DFT results

At the RPBE level, the (60-61)-twin boundary in WC-prototype TaN (remark: not checked against measurements; a lower structure may exist) shows a grain boundary energy of 2.088 J/m².

At the r²SCAN level, the Σ7 (0001) twist grain boundary in hcp Hf (remark: this method missed its lab check; may include another fault beside the boundary) shows a grain boundary energy of 0.464 J/m² and an interfacial excess volume per unit area of 0.11 Å.